tungsten monocarbide in P$\bar{6}$m2, WC-type, (11$\bar{2}$2)[11$\bar{2}$$\bar{3}$] shear, other stress components relaxed by r²SCAN => length of the most stretched W–C bond at 0% shear strain 2.199 angstrom, length of the most stretched W–C bond at 1.4% shear strain 2.201 angstrom, length of the most stretched W–C bond at 3.5% shear strain 2.205 angstrom, length of the most stretched W–C bond at 7% shear strain 2.215 angstrom, length of the most stretched W–C bond at 10.5% shear strain 2.230 angstrom, length of the most stretched W–C bond at 14% shear strain 2.251 angstrom